compound	method	remark	result	observed
MnP-type NiSi	r2SCAN	-	ρ 6.06 g cm⁻³; E_compound − E_competing phases -28 meV per atom; cohesive energy per atom 5.14 eV atom⁻¹; total density of states (TDOS) at EF 0.25 per eV per atom	density = 5.92 g/cm³
film of Pt(111) (Fm-3m) on IrF3(0001) (R-3c)	r²SCAN+rVV10	this method failed a lab check: work of separation	work of separation 1.82 J/m2	-
film of In(101) (I4/mmm) on CdSe(110) (F-43m)	r²SCAN+rVV10	-	shortest interatomic distance across the interface 2.76 Å; interfacial dipole -0.840 eV	-
film of Cu3Sn(021) (Pmmn) on GdInO3(11-20) (P63cm)	r²SCAN+rVV10	this method failed a lab check: work of separation	work of separation 1.13 J/m2	-
film of Zn2SiO4(21-31) (R-3) on CdSe(111)A (F-43m)	r²SCAN+rVV10	-	work of separation 0.859 J/m2; shortest interatomic distance across the interface 2.21 Å; interfacial dipole 0.786 eV	-
film of YMg(110) (Pm-3m) on LaGa2(0001) (P6/mmm), fit 2	r²SCAN+rVV10	-	work of separation 2.59 J/m2; shortest interatomic distance across the interface 2.78 Å; junction contact potential -0.551 eV	-
film of HfO2(101) (P42/nmc) on MoS2(0001) (P63/mmc)	r²SCAN+rVV10	-	work of separation 0.360 J/m2; shortest interatomic distance across the interface 2.92 Å; interfacial dipole 0.0316 eV	-
ZrSe3/BiOI bilayer	r²SCAN+rVV10 with HSE06 band edges	this method failed a lab check: barrier for holes	valence-band edge of the bottom layer above that of the top layer -1.02 eV	-
MgAl2Se4/MoTe2 bilayer	r²SCAN+rVV10 with HSE06 band edges	-	conduction-band edge of the top layer above that of the bottom layer 0.425 eV	-
film of C(0001) (P63/mmc) on MgI2(0001) (P-3m1)	r²SCAN+rVV10	-	shortest interatomic distance across the interface 3.83 Å; interfacial dipole -0.146 eV	-
BaF2(111) (Fm-3m) on YCuS2(100) (Pnma)	r²SCAN+rVV10 with HSE06 band edges	-	valence-band edge of the film above that of the substrate -4.41 eV; conduction-band edge of the film above that of the substrate 1.77 eV	-
F-43m ZnS(111)B on Pnma ThS2(001), fit 2	r²SCAN+rVV10 with HSE06 band edges	-	valence-band edge of the film above that of the substrate -0.280 eV; conduction-band edge of the film above that of the substrate 1.48 eV	-
BN(110) (F-43m) on InSe(0001) (P63/mmc)	r²SCAN+rVV10 with HSE06 band edges	-	valence-band edge of the film above that of the substrate -2.08 eV; conduction-band edge of the film above that of the substrate 2.59 eV	-
Ge/Ge0.53125Si0.46875 heterojunction grown on Si0.875Ge0.125(001)	HSE06 + SOC	-	conduction-band edge of the second layer above that of the first layer -0.201 eV; valence-band edge of the first layer above that of the second layer 0.500 eV; computed Eg(first layer) 0.520 eV; computed Eg(second layer) 0.819 eV	-
CaCO3(0001) (R-3c) on SrAu2O4(110) (I41/a)	r²SCAN+rVV10 with HSE06 band edges	-	valence-band edge of the film above that of the substrate -1.50 eV; conduction-band edge of the film above that of the substrate 2.50 eV	-
film of Al(100) (Fm-3m) on BaZnF4(010) (Cmc21)	r²SCAN+rVV10	-	shortest interatomic distance across the interface 2.02 Å; interfacial dipole 1.62 eV	-